Computed values

Calculations on CdPbTa2O7 (space group Imma) with MACE-MPA-0+D3(BJ) (machine-learned potential) yield an energy of formation of -2.47 eV/atom.
With PBEsol, we obtain for Hf$_4$CN$_3$ (space group #123) an energy of formation of -1.69 eV/atom.
Calculations on SnPdTe$_4$ (space group #14) with PBEsol yield an energy of formation of -0.18 eV/atom.
With LDA, we obtain for Pt$_3$NiS$_4$ (space group #69) (remark: doubtful: it includes the strain energy of another functional's geometry) an energy of formation of -0.47 eV/atom.
Calculations on W$_4$NbS$_5$Se$_5$ (space group #8) with TM (remark: doubtful: it includes the strain energy of another functional's geometry) yield an energy of formation of -0.82 eV/atom.
With vdW-DF3-opt1, we obtain for Ti2ZnAl3 (space group Cmmm) (remark: doubtful: it includes the strain energy of another functional's geometry) an energy of formation of -0.40 eV/atom.
Calculations on V$_5$Nb$_5$Ta$_2$ (space group #10) with PBEsol yield an energy of formation of 0.07 eV/atom.
Calculations on IrScLu$_5$O$_{12}$ (space group #1) with r²SCAN+D3(BJ) yield an energy of formation of -3.27 eV/atom.
With HSE06, we obtain for CuFrO$_2$ (space group #63) an energy of formation of -0.89 eV/atom.
With r²SCAN+rVV10, we obtain for orthorhombic WTe$_2$ (remark: doubtful: it includes the strain energy of another functional's geometry) an energy of formation of -0.11 eV/atom. Experiment gives it a formation enthalpy of -38 kJ/mol (single crystal, 298.15 K, fluorine combustion calorimetry).
With SevenNet-0 (machine-learned potential), we obtain for Au$_2$RhSc (space group #139) (remark: doubtful: it relaxed to a cell whose proportions differ from the given one's by over 8%) an energy of formation of -0.67 eV/atom.
With HSE06, we obtain for Ir$_4$YMg (space group #216) an energy of formation of -0.58 eV/atom.